Simulation summary

[ωB97M-V//r2SCAN+rVV10] methylated a-SiO2 representing SiOCH, with surface densities of 2.8 nm⁻² for Si-CH3 and 1.4 nm⁻² for OH, reaction O-[C3H9Si]* + AlCl3 → O-AlCl2* + [C3H9Si]Cl at a full inhibitor layer of (dimethylamino)trimethylsilane (bound by SiMe3(NMe2) + H* → SiC3H9* + C2H7N; 0.7 per nm²), 1.45 nm² periodic slab model (remark: not checked against measurements; one patch of a glass that a learned potential made; the slab may have a lower form): transition-state energy relative to the separated reactants = 0.04 eV, ETS − EIS, with the adsorbed state as initial state (IS) = 1.30 eV, reaction energy from the separated reactants to the adsorbed products = -1.05 eV, net reaction energy with reactants and products at infinite separation = 0.05 eV